Calculated properties

Task: estimate the rev-vdW-DF2 result for the breakdown of surface-bound CHOH to adsorbed CH and OH fragments on (010)-oriented ScSi (Sc/Si surface termination, unit cell edges c < a < b).
Answer: C–O distance in the transition state, breaking bond 1.81 Å, transition-state imaginary-mode wavenumber with immobile slab atoms, sign dropped 403 cm^-1, transition-state net Bader charge of the adsorbate -1.43 e and ZPE correction to the forward barrier -0.05 eV

Q: What does hybrid DFT (HSE06) give for a Be_Si-P_C pair in 4H-carborundum (4H polytype, charge 0, spin 1/2, on the hexagonal site of Si and the quasi-cubic site of C, about C1 symmetry, nucleus: P with 1 Be at 2.12 Å and 3 Si at 2.16 to 2.17 Å, part of the defect and with the most spin)?
A: The N↑ − N↓ in the atom's Voronoi cell is 0.253 electrons, the s contribution to the site's PAW-sphere spin magnetisation is 0.023 electrons, the atomic p spin population ρ_p (PAW sphere) is 0.171 electrons and the atomic d spin population ρ_d (PAW sphere) is -0.001 electrons.

Q: What does optB86b-vdW on r²SCAN geometries give for dissolved Rh in Ta [P42/mnm] (remark: the same calculation in r2SCAN missed its lab check)?
A: The activation energy for interstitial diffusion at equilibrium, referenced to the most stable site is 4.32 eV.

Q: What does PBEsol on rescaled r²SCAN geometries give for iodine trapped by the silicon vacancy in orthorhombic RhSi (rhodium monosilicide) [No. 62] (I coordinated by 6 Rh and 4 Si, vacancy formation energy included, I from HI releasing H2, removed Si referenced to elemental Si) (remark: not checked against measurements)?
A: The E_sol (no ZPE) is 3.64 eV and the solution energy E_sol with r²SCAN ZPE is 3.66 eV.

Q: What does DFT (r2SCAN) give for an O atom (bonded to 1 In and 2 Zn; 3.90 Å from the defect) at interstitial H (charge -1; as a hydroxyl; nearest metals Zn at 2.3 Å, Zn at 2.4 Å, In at 2.4 Å, Zn at 2.5 Å and Ga at 3.3 Å) in amorphous mixed oxide of indium, gallium and zinc in the atomic proportions 2:1:2 (remark: not checked against measurements; a learned potential made the glass; it may ionize in a larger cell; metals trap two of the electrons, and in HSE06 such forms are almost never as stable as charge +1; without the cell's charged background, about 0.2 eV higher per unit of positive charge; with the core hole its sign may differ)?
A: The initial-state O 1s core-level shift (CLS) from the mean O binding energy in the defect-free film is -0.33 eV and the O 1s binding energy shift without final-state effects, relative to the same atom in the absence of the defect is -0.07 eV.

Task: estimate the HSE06 on r²SCAN+rVV10 geometries result for HfO2 in the antipolar Pbca structure, dual-substituted on the cation sublattice with 3.12% La and 3.12% P (fully relaxed, single Hf30LaPO64 SQS) (remark: not checked against measurements).
Answer: energy difference from the polar Pca2_1 phase, E − E(Pca2_1) 8.2 meV per formula unit

Task: estimate the r²SCAN on r²SCAN+rVV10 geometries result for an unsupported 6-cation-layer (111) slab cleaved from ferroelectric o-ZrO2 (Pca21) (Si-doped in the outermost cation plane of the positive polar face, 1 Zr replaced per 1×2 cell of 92 Å², 2 OH⁻ per cell added to that face and 2 H⁺ to the negative face, polar axis c) (remark: the same calculation in r2SCAN+rVV10 missed its lab check; includes a lasting rearrangement of the host).
Answer: segregation energy relative to the film center (negative = favorable) -1.631 eV per Si

Q: What does r²SCAN on r²SCAN+rVV10 geometries give for a Si atom (in C3H9Si; bonded to 3 C, and to O of the surface) of reacted SiHMe3 (split into C3H9Si (on O) and OH (with O from the slab, with no bond to the surface)) on bare Cu2O (111) substrate (at a coverage of 0.81/nm²) (remark: another termination may be more stable; the surface is metastable, as it has a lower form; includes a rearrangement of the slab; other products may be lower)?
A: The Bader charge on Si in the ground state is 2.89 e, the Bader charge of Si with the core hole (hole charge included) is 2.17 e and the adsorbate Bader electron gain in the core-hole state (overstates charge transfer) is 0.23.

Q: What does DD-PBE0 on HSE06 geometries give for a Cl_O-Y_Zr pair in monoclinic zirconium oxide (charge +1, spin 1/2, on the O site with 3 Zr at a mean 2.09 Å, about C1 symmetry, nucleus: Y with 6 O at 2.17 to 2.36 Å and 1 Cl at 2.74 Å, part of the defect, 3.76 Å from the atom with the most spin) (remark: this charge is never the stable one)?
A: The N↑ − N↓ in the atom's Voronoi cell is -0.001 electrons.

Q: What does G0W0@ωB97X-D3(BJ)//ωB97X-D3(BJ) give for gaseous Ir(SiH3)(CO)2 (name: dicarbonyl(silyl)iridium) (remark: not checked against measurements)?
A: The IE of occupied level 1, numbered from the top with degenerate levels merged is 8.4 eV, the IE of occupied level 2, numbered from the top with degenerate levels merged is 8.8 eV, the IE of occupied level 3, numbered from the top with degenerate levels merged is 9.3 eV, the IE of occupied level 4, numbered from the top with degenerate levels merged is 10.1 eV, the IE of occupied level 5, numbered from the top with degenerate levels merged is 11.0 eV and the IE of occupied level 6, numbered from the top with degenerate levels merged is 12.3 eV.

Q: What does HSE06 on r²SCAN geometries give for a Zn atom (bonded to 4 O; 2.49 Å from the defect) at interstitial H (charge +1; as a hydroxyl; nearest metals Zn at 2.3 Å, Zn at 2.4 Å, Zn at 2.5 Å, Zn at 2.5 Å and Zn at 2.8 Å) in amorphous ternary oxide containing indium and zinc in a mole ratio of 1 to 5 (remark: such values missed their lab check; a learned potential made the glass)?
A: The zinc-67 quadrupolar coupling C_Q is 23.2 MHz.

Task: estimate the DFT (r2SCAN) result for an In atom (bonded to 5 O; 3.84 Å from the defect) at interstitial H (charge -1; as a hydroxyl; nearest metals Ga at 2.4 Å, Ga at 2.6 Å, Ga at 2.6 Å, In at 2.7 Å and In at 3.4 Å) in amorphous ternary oxide containing indium and gallium in a mole ratio of 1 to 1 (remark: not checked against measurements; a learned potential made the glass; metals trap two of the electrons, and in HSE06 such forms are almost never as stable as charge +1; without the cell's charged background, about 0.2 eV higher per unit of positive charge; with the core hole its sign may differ).
Answer: initial-state In 1s core-level shift (CLS) from the mean In binding energy in the defect-free film -0.21 eV and In 1s binding energy shift without final-state effects, relative to the same atom in the absence of the defect -0.14 eV

Q: What does ωB97M-V//r²SCAN+rVV10 give for the reaction Ga* + Cl* + HI(g) → GaI* + HCl(g) at a top Ga atom (originally bonded to 3 N and 2 Cl) on GaN(0001), with three Cl for every four top Ga atoms (1.05 nm² cell) (remark: not checked against measurements; the polar slab has an unscreened field)?
A: The ΔE of ligand uptake is -0.27 eV.

Task: estimate the hybrid DFT (HSE06) result for Cr_B in c-boron nitride (charge 0, spin 3/2, about C2v symmetry, nucleus: Cr with 4 N at 1.81 to 1.82 Å, part of the defect and with the most spin) (remark: not checked against measurements).
Answer: ⁵³Cr quadrupole coupling constant 47.5 MHz and η 0.69

Q: What does hybrid DFT (HSE06) give for a Be_Ga-In_Ga pair in β-gallia (charge +1, spin 1, on the Ga site with 4 O at a mean 1.84 Å and the Ga site with 6 O at a mean 2.00 Å, about C1 symmetry, nucleus: O with 1 Be at 1.76 Å, 1 Ga at 2.16 Å and 1 In at 2.26 Å, with the most spin)?
A: The atomic p spin population ρ_p (PAW sphere) is 0.728 electrons.

Task: estimate the r²SCAN+rVV10 result for the band of the symmetric C-H stretch of CH3 bonded to Si (3 modes per cell) at the reacting site before the step O-SiMe3* + TiCl4 → O-TiCl3* + SiMe3Cl (earlier: SiMe3(NMe2) binds at O-H and loses NMe2 as HNMe2) on hydroxylated α-Al2O3(0001), with 15.3 bridging OH per nm² (1.4 nm² cell) (remark: such values missed their lab check in r2SCAN+rVV10).
Answer: harmonic wave number of the lowest-energy mode in the band 2993 cm^-1 and ν̃_harm of the band's highest-wavenumber component 3003 cm^-1

Q: What does r²SCAN on HSE06 geometries give for Tc_Ti in antiferrodistortive strontium titanium oxide (charge -1, spin 1, about C2h symmetry, nucleus: Tc with 6 O at 1.98 to 2.02 Å, part of the defect and with the most spin) (remark: some of the distortion may be the host's own)?
A: The N↑ − N↓ in the atom's Voronoi cell is 1.696 electrons.

Task: estimate the PBEsol ΔSCF on r²SCAN+rVV10 geometries result for an N atom (in NO; bonded to O, and to C of the surface) of reacted NO (turned into CH3NO (with CH3 from the slab, on Si)) on amorphous SiO2 with 4.1 Si-CH3 per nm² (coverage 0.69 per nm²) (remark: its lab check passed, but had no case like this; one small patch, and a learned potential made the glass; other products may be lower; less sure, as electrons probably drifted into a level that the hole pulls down; about the mean of a spin-split line).
Answer: N 1s binding energy (referenced to the vacuum level of the adsorbate-free surface, calibrated to one measured line) 405.70 eV

Q: What does ωB97M-V//ωB97X-D3(BJ) give for Ir(acac)(CO)2 + AlH(CH3)2 → IrH(CO)2 + Al(acac)(CH3)2 (gas phase) (acac: acetylacetonate) (remark: not checked against measurements; a lower saddle may exist)?
A: The 298 K enthalpy of the transition structure for elementary step 2 of 2 on the singlet PES relative to infinitely separated reactants is -133.1 kJ/mol.

Q: What does ωB97M-V/SMD//B3LYP-D4 give for the fourth transition state in the aqueous cleavage of the Si-O bond of SiF3-OSi(OH)3 (a cluster model of SiO2) by acid hydrolysis with H3O⁺ (4 further explicit waters, etchant at 1 mol/L, associative path; at this point: Si-O breaks)?
A: The Wiberg bond order between the central Si and the leaving O is 0.24, the net atomic charge of the silicon centre from intrinsic atomic orbitals is 2.07 e and the IAO atomic charge on the departing O atom is -0.87 e.

Q: What does r²SCAN-D4/SMD//B3LYP-D4 with no outer waters give for the aqueous equilibrium [HfF3(OH)(H2O)2] + HF + H2O ⇌ [HfF4(H2O)4] (remark: not checked against measurements, and ωB97M-V/SMD's mean absolute error on binding constants is 9.3 log units)?
A: The log10 equilibrium constant (25 °C) is 6.5.

Q: What does DFT (r2SCAN) give for an additional H atom in a-Ta50Si20N30 (average over structural realizations) (remark: not checked against measurements; a learned potential made the glass)?
A: The ZPE correction to the solution energy at the lowest-energy site, relative to gaseous H2 is 0.09 eV, the ZPVE correction to the permeation activation energy, H2 gas reference is 0.01 eV and the zero-point energy correction to the activation energy for diffusion is -0.08 eV.

Q: What does harmonic transition-state theory on optB88-vdW//rev-vdW-DF2 give for the dissociation of adsorbed SiH3CH3 into adsorbed CH3 and SiH3 on Si-terminated NbSi2(10-12) with 16.3 preadsorbed F atoms per nm² (1.53 nm² of surface per periodic cell) (remark: the same calculation in rev-vdW-DF2 missed its lab check on clean surfaces' barriers; the surface itself rearranges; it may split as it lands; the layer has a lower arrangement that the search missed; the layer rearranges into a higher form than its reference, and a lower one may exist; may include a further rebuilding of the surface; a lower path, on which other bonds change too, may exist)?
A: The log10 of the forward rate coefficient in s⁻¹ at 200 °C is -39.5, the log10 of the forward rate coefficient in s⁻¹ at 300 °C is -30.7 and the log10 of the forward rate coefficient in s⁻¹ at 400 °C is -24.5.

Q: What does RPBE//rev-vdW-DF2 give for the reaction CH3CH2OH* → CH3CH2O* + H* on Ir(111) precovered with 7.8 Cl per nm² (1.03 nm² cell) (remark: the layer rearranges into a higher form than its reference, and a lower one may exist; the search may have missed a lower arrangement of the layer)?
A: The reverse reaction barrier with respect to separately adsorbed products is 0.42 eV, the transition-state energy relative to the gas-phase reactant is 1.89 eV and the transition-state energy relative to that on the clean surface, both referenced to the gas phase is 1.11 eV.